Computed values

Compound & Symmetry & Case & Functional & Remark & Result \\
\hline
IrSi & Pnma & P trapped at a vacancy of Si, P next to 6 Ir and 2 Si, including the vacancy's formation, P taken from PH3 with release of H2, removed Si referred to the pure element & r2SCAN & not checked against measurements & solution energy E_sol excluding zero-point energy 0.32 eV; zero-point-corrected energy of solution ΔE_sol 0.14 eV \\
bare (110) surface of RuO2 & - & ordered monolayer of the phosphonic acid C18H39O3P (R-PO(OH)2 → RPO3H* + H*, R = octadecyl, H* on a surface anion) & rev-vdW-DF2 & not checked against measurements; r2SCAN+rVV10's magnetism here may be an artefact; a small difference, which magnifies errors; at one density or more, a proton has passed between the heads, so the equation gives their average form; at one density or more, without spin, though the layer may be magnetic & energy change per molecule added on taking the packing density from 2.55 to 3.40 per nm² (negative if energy is released) -2.9 eV \\
gaseous Zr(MeCp) & - & name: (methylcyclopentadienyl)zirconium & G0W0@ωB97X-D3(BJ)//ωB97X-D3(BJ) & not checked against measurements; a ground state's spin is unsure & negative of the energy of occupied level 13 relative to vacuum, counted from the highest, degenerate levels grouped 16.6 eV; negative of the energy of occupied level 14 relative to vacuum, counted from the highest, degenerate levels grouped 17.5 eV; negative of the energy of occupied level 15 relative to vacuum, counted from the highest, degenerate levels grouped 17.9 eV; negative of the energy of occupied level 16 relative to vacuum, counted from the highest, degenerate levels grouped 21.2 eV; negative of the energy of occupied level 17 relative to vacuum, counted from the highest, degenerate levels grouped 22.2 eV; negative of the energy of occupied level 18 relative to vacuum, counted from the highest, degenerate levels grouped 23.7 eV \\
fluorinated monoclinic HfO2(-111), with 18.3 F per nm² & - & ligand transfer F* + B(OCH3)3 → OCH3* + BF(OCH3)2, which hands OCH3 to a top Hf atom (originally bonded to 5 F and 3 O), 1.31 nm² cell & RPBE//r2SCAN+rVV10 & not checked against measurements; other bonds change too; the starting site has a lower form; the surface is metastable, as it has a lower form & ΔE from separated reactants to adsorbed products, prior to desorption 1.43 eV \\
ordered Mg0.75Cd0.25Te & P-43m, No. 215 & Si-on-Cd substitution, chemically ordered alloy, elemental reservoirs (Δμi = 0 for all species) & r2SCAN+rVV10 with HSE06 band edges & not checked against measurements & formation energy with the Fermi level at midgap 2.57 eV; most stable charge state with the Fermi level at midgap 1 e \\
shorted capacitor of tetragonal (P4mm) PbTiO3 (001) between Ru(0001) electrodes & - & 11 cation planes thick, ending in TiO2, hcp Ru strained to fit the film, abrupt single-domain model & PBEsol on r2SCAN+rVV10 geometries & not checked against measurements; a band edge is near the Fermi level in r2SCAN+rVV10, so carriers may spill into the film & out-of-plane internal field E_int in the film (positive if parallel to the polarization) -0.6 MV/cm \\
initially bare α-Al2O3(0001), after replacing 5.1 O per nm² by S & - & in-plane supercell area: 1.37 nm2 & HSE06//r2SCAN+rVV10 & a rebuilt layer, which a real surface needn't reach & surface-modification-induced change in vacuum level relative to the electrostatic potential at the slab center 2.28 eV \\
ordered Ga0.25Al0.75P & P-43m, No. 215 & Zn at an interstitial site, ordered alloy & HSE06 & a lower state may be missing; the guest may have taken a host atom's site; this method missed its lab check & transition level ε(0/+2) measured from the VBM 1.42 eV; transition level ε(0/+2) measured down from the CBM 0.89 eV \\
O dangling bond (backed by one Si) with added CH3 near the interface of SiO2 on Si0.75Ge0.25(001) strained to Si & - & within non-crystalline SiO2, 5.4 Å from interface no. 1 & r2SCAN & one site in one model; shallow levels aren't counted; a lower structure may be missing & stable charge state q for EF anywhere in the Si0.75Ge0.25 band gap 0.00 e \\
clean NiSi(010) (Pnma setting, b the shortest axis) & - & C atom (in C2H6N; bonded to 3 H and N; one of 2 alike) of reacted Sn(NMe2)4 (split into C6H18N3Sn (on Ni and Si) and C2H6N (on Si)), coverage = 0.44/nm2 & PBEsol ΔSCF on r2SCAN+rVV10 geometries & not checked against measurements; the thin slab distorts; the surface is metastable, as it has a lower form; other products may be lower & C 1s BE shift vs. C bonded to 3 H and N in Sn(NMe2)4(g) (WF of adsorbate-free surface added) -0.92 eV \\
V2N (divanadium nitride) & P-31m, No. 162 & vacancy-mediated Os diffusion, substituting for V, as a complex with a vacant V site & r2SCAN & - & Bader charge of Os in the lowest-energy configuration -0.29 e; magnetic moment of Os in the lowest-energy state 0 μB; relaxation volume in the lowest-energy state -1.5 Å^3; minimum Os-N distance in the ground state 2.02 Å \\
titanium volume diffusion in crystalline fcc rhodium & - & - & PBEsol & the same calculation in r2SCAN missed its lab check & substitutional titanium energy relative to the most stable titanium state there 0.00 eV; energy difference between the substitutional Ti–vacancy pair on Rh sites and the most stable state of Ti there 1.97 eV \\
anatase titanium dioxide & - & Al–N complex (Al_Ti–N_O), q = +1, point group C1, approximately Cs & RPBE at r2SCAN's lattice & - & nitrogen–oxygen bond distance in the defect center 1.346 Å; average distance between the defect Al atom and 2 neighboring O atoms 1.786 Å \\
BN (boron nitride) & F-43m, No. 216 & Ta at an interstitial site, most stable configuration on the diffusion path & HSE06 & not checked against measurements & lowest diagonal component of the elastic dipole tensor in its principal axes, for charge state +2 and a Fermi level at the valence band edge (positive if it swells the crystal) 44.4 eV; second-largest principal value of the elastic dipole tensor Pij at q = +2 with the Fermi level at the valence band edge (positive sign for expansion) 59.9 eV; largest eigenvalue of the defect force-dipole tensor at charge +2, with the Fermi level at the valence band edge (positive when the defect expands the lattice) 87.8 eV \\
initially bare β-Si3N4(10-10), after adsorbing 0.8 HBr per nm² & - & 1.32 nm² cell & HSE06//r2SCAN+rVV10 & a rebuilt layer, which a real surface needn't reach & surface-modification-induced change in vacuum level relative to the electrostatic potential at the slab center -0.17 eV \\
wurtzite aluminum nitride & - & Pd-on-Al substitution, charge -1, spin 1, about Cs symmetry, nucleus: Al with 4 N at 1.89 to 1.91 Å, 4.94 Å from the atom with the most spin & HSE06 & the isotropic part lacks core polarization & aluminum-27 A-tensor principal value closest to zero 4.48 MHz; aluminum-27 A-tensor principal value ranked second by magnitude 4.50 MHz; aluminum-27 A-tensor principal value with the largest magnitude 6.51 MHz \\
N diffusion along the coincidence interface of Rh(111) with N-terminated wurtzite AlN(000-1) & - & matched at 4:3 surface cells, rotated by 30°, AlN strained by -0.1% and -0.1% & r2SCAN & this method missed its lab check; an idealized interface & N_i migration barrier, [-101] direction 0.95 eV; N_i migration barrier, [1-21] direction 0.95 eV \\
α-cristobalite SiO2(101) slab bearing 4.9 single silanols (≡Si-OH) per square nanometer of surface & - & band of the rock of CH3 bonded to C (mixed with the N-C stretch of CH2 bonded to C and N; C-C stretch of CH3 bonded to C; the 2nd highest in wavenumber of 3 such; one mode per cell) at the reacting site after the step O-H* + Hf(NEtMe)4 → O-Hf(NEtMe)3* + HNEtMe, slab model with a cell area of 1.6 nm² & r2SCAN+rVV10 & the product may have lower forms & relative contribution of the named vibration to the band 22 % \\
phosphosilicate glass (PSG) with P:Si = 1:8 (Si32P4O74 model) & - & reaction Si-O + H2S → Si-SH + H-O of one molecule with one Si-O bond, one typical bond, r = 1.62 Å, θ(Si–O–Si) = 141°, nearest neighbors of attacked Si: 4 O, of leaving O: 2 Si & r2SCAN+rVV10 & this method missed its lab check on reaction energies; the glass is a bond-switching model; other bonds change too & reaction energy relative to the gas-phase molecule and the pristine glass (negative = exothermic) 1.56 eV \\
Be/Si co-doped zinc-blende AlN (25% Be and 25% Si, as fractions of cation sites) & - & zero stress, one Al24Be12Si12N48 special quasirandom structure (SQS) & r2SCAN+rVV10 & - & ECN of Al 3.9; average bond distance of Al to its bonded neighbors 1.869 Å; ECN of Si 3.9; average bond distance of Si to its bonded neighbors 1.755 Å; ECN of Be 3.7; average bond distance of Be to its bonded neighbors 1.780 Å \\
H_i defect in amorphous Sn-Zn oxide, cation ratio Sn:Zn = 1:1 & - & Fermi energy at EC, chemical potential set by ½H2 & r2SCAN & a learned potential made the glass; not checked against measurements & sample-to-sample standard deviation of E_form at the most favourable site, charge state +1 0.09 eV; standard deviation σ over samples of the formation energy E_f(q = -1) at each sample's most stable site, with q = -1 limited to hydride geometries 0.15 eV \\
a-As2Se3 & - & reaction Se-Se + HCl → Se-Cl + H-Se of one molecule with one Se-Se bond, at one 2.35 Å bond picked for a low transition state and for a low product, with the attacked Se bonded to 1 Se and 1 As, and the leaving Se to 1 Se and 1 As at an angle of 92° to the bond & r2SCAN on r2SCAN+rVV10 geometries & not checked against measurements; a learned potential made the glass & energy of the pre-reaction complex relative to the gas-phase molecule and the bare glass 0.39 eV \\
2H-molybdenum disulfide & P63/mmc, No. 194 & Re–Se complex (Re_Mo–Se_S), 2H polytype, experimental lattice constants, charge state +1 & r2SCAN & such values missed their lab check, which had only other elements & S 2p EB(defective) − EB(pristine) in the initial-state picture for an atom 4.1 Å from the defect centre 0.35 eV \\
a single Bi adatom on bare RuAl(110) & - & - & r2SCAN+rVV10 & this method missed its lab check on barriers; the program warned about an electronic state; the slab's magnetism may be an artefact & activation energy for adatom hopping along the easiest direction 0.569 eV \\
amorphous In-Ga-Zn-O (In:Ga:Zn = 10:1:1) & - & In atom (bonded to 5 O; 2.76 Å from the defect) at an O vacancy (charge +2; the missing O was bonded to 4 In; nearest metals In at 2.2 Å, In at 2.4 Å, In at 2.7 Å, In at 2.8 Å and In at 3.5 Å) & HSE06 on r2SCAN geometries & such values missed their lab check, which had only other elements; a learned potential made the glass & ¹¹⁵In quadrupolar coupling constant C_Q 342 MHz \\
the gas-phase protolysis Sc(CH3O)2Br + CH3OH → Sc(CH3O)3 + HBr & - & - & r2SCAN-D4//ωB97X-D3(BJ) & the same calculation in ωB97M-V missed its lab check on transition metals' reaction enthalpies & ΔH of reaction at 298 K 48.9 kJ mol⁻¹ \\
single Zn_Si substitution in the top atomic plane of the Si-terminated (021) surface of C49-TiSi2 & - & a shortest, c intermediate, b longest axis & r2SCAN+rVV10 on rescaled rev-vdW-DF2 geometries & the same calculation in rev-vdW-DF2 missed its lab check on pure metals; the real surface would probably be partly covered by its own adatoms; metastable, as the impurity lies lower away from the site & reaction energy ΔE for host + Zn(s) → Zn-substituted host + Si(s) 0.48 eV; ΔE_seg (this site minus the equivalent site at 5.4 Å depth) -0.04 eV \\
dimer-reconstructed Si(100)-(2×1) surface with each dimer atom capped by one I & - & etch step (*Si)2(*SiI)SiI → the surface without it + SiI2(g) (SiI2 leaving, with its neighbour's I), in-plane supercell area: 1.18 nm2 & transition-state theory on r2SCAN+rVV10 & this method missed its lab check on barriers; for the first to leave a perfect terrace; includes the strain of a crowded layer; the products lie above the transition state; the saddle may be that of another motion & lg(k/s⁻¹) for passage over the barrier at 25 °C -58.8; lg(k/s⁻¹) for passage over the barrier at 250 °C -27.2; lg(k/s⁻¹) for passage over the barrier at 600 °C -10.4 \\
bare iridium (111) substrate & - & band of the twist of NH2 bonded to two Ir (the lower in wavenumber of 2 such; one mode per cell) at the reacting site after the step N2H4 → NH2* + NH2* (N2H4 dissociates at its N-N bond), slab model with a cell area of 1.0 nm² & rev-vdW-DF2 & such values missed their lab check in r2SCAN+rVV10; the product may have lower forms & harmonic frequency ω 759 cm⁻¹ \\
a-Zr2Al2O7 & - & one Ne atom, at one cell's bottleneck, in a ring of 2 Al, 3 Zr and 5 O atoms, centred 1.5 Å from the nearest atom of the undisturbed glass, closest contact Ne to O 2.22 Å & r2SCAN on r2SCAN+rVV10 geometries & not checked against measurements; a learned potential made the glass; bonds of the glass change & bottleneck energy of the easiest permeation path through the glass, relative to the permeant in vacuum 3.43 eV; migration energy Em (deepest site to the peak of the lowest-barrier path across the glass) 2.39 eV \\
the gas-phase protolysis Sn(OH)3Cl + H2O → Sn(OH)4 + HCl & - & - & PBE0-D3(BJ)//ωB97X-D3(BJ) & the same calculation in ωB97M-V missed its lab check on activation energies; the saddle lies below the separated products & activation enthalpy at 298 K relative to the separated reactants on the singlet surface 29.1 kJ mol⁻¹ \\
amorphous GeS2 & - & one CO molecule & rev-vdW-DF2 on r2SCAN+rVV10 geometries & not checked against measurements; a learned potential made the glass & solution energy E_sol at the lowest-energy site (gas-phase reference, negative = bound, median over 5 simulation cells) -0.26 eV \\